Simulation summary

Within PBEsol on HSE06 geometries, Be on Al's site in wurtzite AlN (P63mc) (charge 0, spin 1/2, about C3v symmetry, nucleus: N with 1 Be at 1.72 Å and 3 Al at 1.89 to 1.91 Å, 3.23 Å from the atom with the most spin, mean of 3 alike) is found to have an isotropic hyperfine parameter A_iso of ¹⁴N of 1.63 MHz, an axial part b of the ¹⁴N hyperfine interaction (A∥ = a_iso + 2b) of 1.88 MHz, a quadrupolar coupling constant C_Q for nitrogen-14 of -0.41 MHz and a Voronoi atomic spin population ρ of 0.035 electrons.

Within PBEsol on HSE06 geometries, Ca on Ga's site next to F on N's site in wurtzite GaN (P63mc) (charge 0, spin 1/2, about C1 symmetry, nucleus: N with 4 Ga at 1.93 to 1.95 Å, 4.84 Å from the atom with the most spin) (remark: this charge is never the stable one) is found to have an isotropic hyperfine parameter A_iso of ¹⁴N of 6.35 MHz, an axial part b of the ¹⁴N hyperfine interaction (A∥ = a_iso + 2b) of 0.57 MHz, a quadrupolar coupling constant C_Q for nitrogen-14 of -0.16 MHz and a Voronoi atomic spin population ρ of 0.013 electrons.

Within PBEsol on HSE06 geometries, Be on B's site next to interstitial H in BN (F-43m) (charge -1, spin 1/2, about C3v symmetry, nucleus: N with 3 B at 1.51 to 1.54 Å and 1 Be at 1.68 Å, 1.84 Å from the atom with the most spin, mean of 3 alike) (remark: this charge is never the stable one) is found to have an isotropic hyperfine parameter A_iso of ¹⁴N of 23.9 MHz, an axial part b of the ¹⁴N hyperfine interaction (A∥ = a_iso + 2b) of 3.10 MHz, a quadrupolar coupling constant C_Q for nitrogen-14 of -1.72 MHz and a Voronoi atomic spin population ρ of 0.057 electrons.